Q: What does rev-vdW-DF2 give for conversion of the ring species cyclo[C(CHCH₃)CHCHCHCHCH]* to cyclo[C(CHCH₂)CHCHCHCHCH]* with release of H* onto Ru(0001) (remark: this method missed its lab check)?
A: The activation energy (Ea) relative to the adsorbed reactant state is 0.65 eV.

Task: estimate the rev-vdW-DF2 result for the reaction cyclo[C(CH2CH3)CH2CH2CHCHCH]* → cyclo[C(CH2CH3)CH2CHCHCHCH]* + H* on Mo(110) (remark: this method missed its lab check).
Answer: activation energy (Ea) relative to the adsorbed reactant state 0.18 eV and transition-state energy relative to the gas-phase reactant -2.51 eV